DFT results

[PET-MAD] Tm2Mo2C3 [C2/m], (31-1) surface: adsorption energy of intact CO from a machine-learned potential, with geometries optimized by the same potential = -2.58 eV
[PET-MAD] FeCo4Ni4 (301) [I4/mmm]: adsorption energy of intact CO from a machine-learned potential, with geometries optimized by the same potential = -2.39 eV